Simulation summary

At the DFT-LDA level, Cu3VSTe3 [R3m, No. 160] (remark: doubtful) shows a mean electron mass of 1.41 m_e.
At the r²SCAN+D3(BJ) level, CdZn4SeTe4 [Imm2, No. 44] shows a volume of 28 Å³/atom.
At the HSE06 hybrid DFT level, the (100) surface of LaGa3Al [I4mm] (11.2 Å film) shows a work function of 3.8 eV.
According to HSE06 hybrid DFT, LiZn2GaSe4 [I-42m] has a volume of 23 Å³/atom.
According to r2SCAN meta-GGA, Mg substituting for Cu in Cu2GeS2Se [Imm2] (1 in 10) has a substitution energy of -1.5 eV.
According to r²SCAN+rVV10, CrMoRu6Al4 [Amm2, No. 38] (remark: doubtful: it includes the strain energy of another functional's geometry) has an energy of formation of -0.5 eV/atom.
At the r2SCAN meta-GGA level, an ultrathin sheet of ZnMoF6 shows a largest spin moment on one atom of 1.262 μB.
At the r2SCAN meta-GGA level, O on the C site in ZrTaAlC [P6_3mc, No. 186] (5.56% O substitution) shows a lattice constant a of 3.171 Å, a lattice constant c of 14.31 Å, a mean distance from the doped site to its 6 nearest neighbours of 2.259 Å and a change in volume per atom of -0.354 %.
At the HISS level, CdAlSbS(11-20) surface [R3m, No. 160] (slab thickness = 4.3 Å) shows a theoretical band gap of 3.1 eV.
At the rVV10 level, Zn on the Bi site (next to 3 S) in sulphotsumoite (Bi3Te2S) (sublattice concentration 1/18) (remark: doubtful) shows a substitution energy of 0.2 eV.
According to r2SCAN meta-GGA, the (001) surface of WRh2 [I41/amd] (17.2 Å film) has a work function of 5.0 eV.
At the HSE06 hybrid DFT level, Ru substituting for Ir in IrN2 [P21/c] (1 in 12) shows a theoretical widest gap near the Fermi level of 0.906 eV and a theoretical gap between filled and empty levels of 0.000 eV.